Computed values

Zn2SnO4 (P4122) with Zr on 12.5% of the Zn sites (3.1×10²¹ cm⁻³), periodic array of neutral dopants, site beside 4 O, at the undoped r2SCAN lattice, site symmetry 1, no spin-orbit coupling by HSE06 on r2SCAN geometries (remark: not checked against measurements; the host is distorted throughout the cell; another form is close in energy, and other methods may prefer it) -> calculated mean energy of the lowest dopant-induced gap band relative to the valence-band maximum 0.12 eV, calculated impurity band bottom of the lowest in-gap band, above the VBM 0.06 eV, calculated E_top − E_VBM of the lowest in-gap impurity band 0.17 eV, electron filling of the lowest impurity band in the bandgap 100 %, Zr site-projected fraction of the lowest impurity band in the gap 0.0 %, projection onto Zr's neighbours of the lowest-lying in-gap impurity band 7 %
4H-SiC (space group P6₃mc) with 1.56% of the C atoms replaced by Te (7.6×10²⁰ cm⁻³), periodic dopant array (neutral), hexagonal site, first shell 4 Si, lattice not relaxed for doping (undoped r2SCAN), Cs point group at the site, without SOC by TASK on r2SCAN geometries (remark: not checked against measurements; another form is close in energy, and other methods may prefer it; the valence band edge is ill-defined) -> calculated mean energy of the lowest dopant-induced gap band relative to the valence-band maximum 0.07 eV, calculated impurity band bottom of the lowest in-gap band, above the VBM -0.23 eV, calculated E_top − E_VBM of the lowest in-gap impurity band 0.29 eV, electron filling of the lowest impurity band in the bandgap 100 %, Te site-projected fraction of the lowest impurity band in the gap 22 %, projection onto Te's neighbours of the lowest-lying in-gap impurity band 5 %
rutile GeO2 (P42/mnm) with Ce on 6.25% of the Ge sites (2.2×10²¹ cm⁻³), periodic array of neutral dopants, at the undoped r2SCAN lattice, site symmetry mmm, no spin-orbit coupling by TASK on r2SCAN geometries (remark: not checked against measurements; another form is close in energy, and other methods may prefer it) -> calculated mean energy of the lowest dopant-induced gap band relative to the valence-band maximum 3.20 eV, calculated impurity band bottom of the lowest in-gap band, above the VBM 2.98 eV, calculated E_top − E_VBM of the lowest in-gap impurity band 3.36 eV, electron filling of the lowest impurity band in the bandgap 0.0 %, Ce site-projected fraction of the lowest impurity band in the gap 98 %, projection onto Ce's neighbours of the lowest-lying in-gap impurity band 2 %